Crystal, Space group, Method, Mixing enthalpy with respect to I4/mmm Ba2ZrS2Te2 and I4/mmm Sr2ZrS2Te2 [meV/atom]
Ba3SrZr2S4Te4, Amm2, GGA-PBEsol, 2.145